1. CoAu₂InSn [P3m1]: DFT (PBE) net magnetic moment μ 0.31 μB/atom
2. W2V2SeTe7 [P3m1]: DFT (r2SCAN) net magnetic moment μ 0.17 μB/atom
3. NaCl-type NdS: PBEsol+U net magnetic moment μ 1.62 μB/atom
4. FeCo₃ [Pm3̄m]: DFT (r2SCAN) net magnetic moment μ 2.04 μB/atom
5. LaCo2Si [R-3m], on the lattice of LaPt2Si: optB86b-vdW net magnetic moment μ 0.01 μB/atom
6. GdYO₂ [R3m], +2% biaxial strain in the (0001) plane, other dimensions held: DFT (PBE) net magnetic moment μ 2.12 μB/atom
7. W7Co [C2/m], on the lattice of W7Mo: DFT (PBEsol) net magnetic moment μ 0.24 μB/atom
8. VSeTe [P3m1]: DFT-LDA net magnetic moment μ 0.22 μB/atom